Simulation summary

At the DFT-r2SCAN level, Lu$_{4}$S$_{4}$TeSe (C2/m, No. 12) (using the Y$_{4}$S$_{4}$TeSe cell parameters) (remark: without LO-TO splitting) shows an ω$_{max}$(Γ) of 305 cm^-1. According to DFT-r2SCAN, CuAuCs$_{4}$As$_{2}$ (C2/m, No. 12) (remark: doubtful) has a static dielectric constant ε$_{0}$ of 12.3. According to DFT-HSE06, IrMoZrTi (F-43m, No. 216) (remark: doubtful: it includes the strain energy of another functional's geometry) has an enthalpy of formation of -0.63 eV atom⁻¹. At the MS-PBEl level, Sr$_{3}$Ba$_{3}$B$_{2}$P$_{2}$O$_{6}$ (P-6m2, No. 187) shows a m$_{e}$* of 1.03 m_0. At the DFT-PBEsol level, InZrSc$_{2}$O (P4/mmm, No. 123) shows a density of states N(E) averaged over approximately E$_{F}$ ± 0.4 eV of 0.742 states/eV per atom. According to DFT (LDA), chalcopyrite CdSnAs2 (I-42d) (-1.5% biaxial strain in the (100) plane) (remark: without LO-TO splitting) has an ω$_{max}$(Γ) of 236 cm^-1. According to PET-OMat-S (machine-learned potential), NbTaLu$_{2}$Se$_{8}$ (C2, No. 5) has a G$_{VRH}$ of 25.19 GPa, a Hill-averaged Young's modulus of 66.18 GPa, a highest phonon frequency at q = 0 for the cell used in the calculation of 264.6 cm^-1, an enthalpy of mixing ΔH$_{mix}$ from the C2/c end members LuNbSe$_{4}$ and LuTaSe$_{4}$ of 0.346 meV atom⁻¹, an isotropic Poisson ratio (VRH) of 0.313 and an aggregate compressional wave velocity V$_{P}$ of 3.612 km/s. According to HSEsol, Ti$_{2}$W$_{2}$GeSi$_{7}$ (P4mm, No. 99) has a computed energy band gap of 0.00 eV.